First-principles data

a Si dangling bond (backed by two Si and one O) near the interface of SiO2 on Si(001), 1.2 Å into the Si from interface 1, total charge 0, reaction: Si• + H2S → Si-SH + H | DFT-HSE06 (remark: one path at one site in one model; the bonds that change differ from those named; the released atom ends up bonded, not free; not checked against measurements) | energy of the transition state with respect to the neutral dangling bond plus free H₂S: 0.57 eV | final-state energy on the reaction path, measured from the unreacted neutral dangling bond and isolated H₂S: -0.44 eV
beta-Ga₂O₃, Mg at the Ga position, on the 4i site with 6 O neighbours at a mean 2.00 Å | DD-RSH-CAM (remark: a lower state may be missing; this method missed its lab check on levels) | emission linewidth at 300 K for electron capture by the 0 charge state: 0.76 eV
cubic C (Fd3̄m, no. 227), in compression along [110], other stresses relaxed | DFT-PBEsol | true compressive stress at 0.8% compression: 9.51 GPa | true compressive stress at 2% compression: 24.7 GPa | true compressive stress at 4% compression: 52.5 GPa | true compressive stress at 6% compression: 83.6 GPa | true compressive stress at 8% compression: 118.3 GPa | true compressive stress at 10% compression: 156.8 GPa
polar orthorhombic (Pca21) ZrO2 with Y on 6.25% of the cation sites and Nb on 6.25% of the cation sites, (001) film at 0% biaxial strain, one quasi-random Zr28Y2Nb2O64 cell, single domain, axis 1 the long one and 3 along the polarization as counted from fluorite | DFT (LDA) (remark: not checked against measurements) | out-of-plane d33,f of a substrate-clamped film: -5.05 pm/V
amorphous In-Ga-Zn-O (In:Ga:Zn = 5:1:6), Zn atom (neighbours O at 1.98, 2.02, 2.03, 2.10 and 2.25 Å; nearest metal Zn at 2.92 Å), defect-free, quenched sample 1 | HSE06 ΔSCF on r2SCAN geometries (remark: not checked against measurements; a learned potential made the glass) | Zn 2p core-level binding energy shift relative to the Zn average in the defect-free film: -0.23 eV
amorphous indium zinc oxide with an atomic In:Zn ratio of 1:2, In atom (neighbours O at 2.09, 2.16, 2.17 and 2.17 Å; nearest metal Zn at 2.99 Å; 1.67 Å from the defect) with the most spin in its sphere at an O vacancy (charge +1; the missing O was bonded to 2 In and 2 Zn; nearest metals In at 1.7 Å, Zn at 2.2 Å, Zn at 2.5 Å, In at 2.6 Å and Zn at 2.9 Å) | LAK on r2SCAN geometries (remark: not checked against measurements; a learned potential made the glass; it may ionize in a larger cell; the isotropic part lacks core polarization; this form is never the stable one in HSE06) | a_iso(¹¹⁵In): 2744 MHz | principal value of A(¹¹⁵In) with the smallest magnitude: 2648 MHz | second-strongest principal hyperfine coupling to the indium-115 nucleus: 2653 MHz | largest-magnitude principal value of the ¹¹⁵In hyperfine tensor: 2931 MHz
pseudomorphic Al/Pt(110) | RPBE (remark: the same calculation in r2SCAN+rVV10 missed its lab check on wetting; includes a change of the substrate itself) | energy per atom to add ML 3, referenced to strain-free bulk metal: -0.29 eV
aqueous half-reaction [SbOF(OH)4]²⁻ + 2 H⁺ + 2 e⁻ ⇌ [SbF(OH)4]²⁻ + H2O | r2SCAN-D4/SMD//B3LYP-D4 with no outer waters (remark: the same calculation in ωB97M-V/SMD missed its lab check; the method's mean absolute error on like measurements is 0.26 V) | standard electrode potential vs SHE: 0.24 V
the aqueous equilibrium [MoO3(C2H3O2)]⁻ + H2O ⇌ [MoO3(C2H3O2)(OH)]²⁻ + H⁺, ligand, in any protonation state: acetate | PBE0-D3(BJ)/SMD//B3LYP-D4 with no outer waters and a literature proton hydration energy (remark: the same calculation in ωB97M-V/SMD missed its lab check; the method's mean absolute error on like measurements is 4.1 log units) | pKa (25 °C): 12.7
cubic Mo₃Si (Pm3̄n, no. 223), Fᵢ migration, under 1 bar each of HF and H2, as if the solution stayed dilute and no compound formed | r2SCAN+rVV10 + harmonic transition-state theory on rescaled r2SCAN geometries and vibrations (remark: not checked against measurements) | log₁₀ of the permeability Φ (atoms m⁻¹ s⁻¹) at 100 °C: -50.8 | log₁₀ of the permeability Φ (atoms m⁻¹ s⁻¹) at 400 °C: -20.3 | log₁₀ of the permeability Φ (atoms m⁻¹ s⁻¹) at 800 °C: -6.0
Si(111) surface with each topmost Si atom capped by one CH₃, surface Si atom (bonded to C and 3 Si; 1.9 Å below the surface's top heavy atom; one of 9 alike) | PBEsol ΔSCF on r2SCAN+rVV10 geometries | Si 2p3/2 BE (vs. E_vac, one-point calibration to experiment): 103.44 eV | silicon 2p3/2 core-electron binding energy shift (ΔCEBE) from the same level in the substrate: 0.24 eV
decomposition of surface-bound CHCOH to surface-bound CCOH and hydrogen adatom on Ru(0001) | harmonic transition-state theory on rev-vdW-DF2 (remark: this method missed its lab check on barriers) | log10 of the forward rate constant in s⁻¹ at 200 °C: 6.5 | log10 of the forward rate constant in s⁻¹ at 300 °C: 7.7 | log10 of the forward rate constant in s⁻¹ at 400 °C: 8.5 | base-10 logarithm of the per-site reverse rate constant in s⁻¹ at 300 °C and unit coverages: 7.0 | log10 γ at 300 °C, γ = reaction probability per gas-surface collision: 0.0